Computed values

| crystal | symmetry | system | method | remark | result |
|---|---|---|---|---|---|
| ordered Hf₀.₅Zr₀.₅O₂ | Pc, #7 | lanthanum replacing hafnium paired with tantalum replacing hafnium, ordered phase of the alloy, minimum-energy defect configuration at each q | r2SCAN | not checked against measurements | V_rel (q = 0) 11.1 Å^3; strain derivative of the formation energy in charge state 0 under tensile biaxial strain in the (001) plane -207 meV/%; dE_f/dε (uniaxial stress ∥ [100], tensile ε > 0, q = 0) -62 meV/% |
| rhombohedral lanthanum aluminum oxide | R3̄c, #167 | sulfur at an interstitial site, lowest-energy structure on the migration pathway | r2SCAN | rough, as the host's stress is far from linear; a rival form or path lies close; not checked against measurements | relaxation volume in charge state +2 with the Fermi level at the valence band maximum 21.9 Å^3; charge-state +2 relaxation volume, Fermi level pinned to the conduction band edge 20.0 Å^3 |
| aluminum nitride (AlN) | - | hafnium replacing aluminum paired with hafnium replacing aluminum, ground-state configuration in each charge state | DD-r²SCAN | not checked against measurements | relaxation volume in charge state +1 with the Fermi level at the valence band maximum 17.3 Å^3; charge-state +1 relaxation volume, Fermi level pinned to the conduction band edge 24.3 Å^3; change in formation energy per unit tensile biaxial strain in the (001) plane for charge state +1 with the Fermi level at the valence band maximum -309 meV/%; strain sensitivity of the defect formation energy under [100] uniaxial tensile stress, signed minimum over orientations (q = +1, Fermi level at VBM) -120 meV/%; formation energy change per unit tensile strain under [100] uniaxial stress, highest value over orientations, q = +1, E_F at the valence band maximum -90 meV/% |
| 4H-SiC | P63mc | B on Si's site next to Mg on Si's site, in its lowest form at each charge | HSE06 | the spin is unsure; not checked against measurements | V_rel (q = 0) 0.8 Å^3; strain derivative of the formation energy in charge state 0 under tensile biaxial strain in the (001) plane -29 meV/%; strain derivative of the defect formation energy for uniaxial stress along [100] (tensile strain positive), charge state 0, minimum over defect orientations -26 meV/%; dE_f/dε for uniaxial stress ∥ [100] (ε > 0 in tension, q = 0, max. over orientations) 9 meV/% |
| cassiterite (stannic oxide) | - | nitrogen replacing oxygen paired with niobium replacing tin, ground-state configuration in each charge state | HSE06 | not checked against measurements | V_rel (q = 0) 0.0 Å^3; strain derivative of the formation energy in charge state 0 under tensile biaxial strain in the (001) plane -14 meV/%; dE_f/dε (uniaxial stress ∥ [100], tensile ε > 0, q = 0) -3 meV/% |
| alpha-quartz SiO2 | P3221 | Mg on Si's site next to N on O's site, in its lowest form at each charge | HSE06 | not checked against measurements | V_rel (q = 0) -19.0 Å^3 |
| gallium(III) arsenide (GaAs) | - | zirconium replacing gallium, ground-state configuration in each charge state | DD-r²SCAN | - | V_rel (q = 0) 14.2 Å^3; min. slope of formation energy vs. (001) biaxial tensile strain across orientational variants of the defect, charge 0 -91 meV/%; (dE_f/dε_∥)_max over orientations, (001) biaxial strain, tension positive, q = 0 -47 meV/%; strain derivative of the defect formation energy for uniaxial stress along [110] (tensile strain positive), charge state 0, minimum over defect orientations -45 meV/%; dE_f/dε for uniaxial stress ∥ [110] (ε > 0 in tension, q = 0, max. over orientations) -23 meV/% |
| sinoite (disilicon dinitride oxide) | - | iron at an interstitial site, lowest-energy structure on the migration pathway | r2SCAN | not checked against measurements | relaxation volume in charge state +2 with the Fermi level at the valence band maximum -12.3 Å^3; charge-state +2 relaxation volume, Fermi level pinned to the conduction band edge 9.0 Å^3 |
| zinc(II) oxide (ZnO) | - | lithium replacing zinc paired with nitrogen replacing oxygen, ground-state configuration in each charge state | r2SCAN | not checked against measurements | relaxation volume in charge state -1 with the Fermi level at the valence band maximum -1.7 Å^3; charge-state -1 relaxation volume, Fermi level pinned to the conduction band edge -3.4 Å^3; change in formation energy per unit tensile biaxial strain in the (001) plane for charge state -1 with the Fermi level at the valence band maximum -5 meV/%; formation energy change per unit tensile strain under [100] uniaxial stress, q = -1, E_F at the valence band maximum -1 meV/% |
| HfSiO4 | I41/amd | Al on Si's site next to Ti on Hf's site, in its lowest form at each charge | HSE06 | not checked against measurements | relaxation volume in charge state +1 with the Fermi level at the valence band maximum -1.3 Å^3; charge-state +1 relaxation volume, Fermi level pinned to the conduction band edge 2.7 Å^3 |
| β-Ga2O3 | C2/m | Be on Ga's site next to F on O's site, in its lowest form at each charge | HSE06 | not checked against measurements | relaxation volume in charge state +1 with the Fermi level at the valence band maximum -4.6 Å^3; charge-state +1 relaxation volume, Fermi level pinned to the conduction band edge 2.8 Å^3 |
| zinc-blende GaP | F-43m | Mo on Ga's site, in its lowest form at each charge | DD-r²SCAN | not checked against measurements | relaxation volume in charge state -1 with the Fermi level at the valence band maximum 1.2 Å^3; charge-state -1 relaxation volume, Fermi level pinned to the conduction band edge 4.0 Å^3; change in formation energy per unit tensile biaxial strain in the (001) plane for charge state -1 with the Fermi level at the valence band maximum -8 meV/%; formation energy change per unit tensile strain under [110] uniaxial stress, q = -1, E_F at the valence band maximum -4 meV/% |